HfIrAuSn (#119) by DFT-LDA => calculated E$_{gap}$ 0.00 eV
rock-salt InAs (Fm-3m), +2% biaxial strain in the (001) plane, other dimensions held by HSE => calculated E$_{gap}$ 0.00 eV [experimental value: unstrained InAs (cubic, F-43m): band gap = 0.36 eV (300 K)]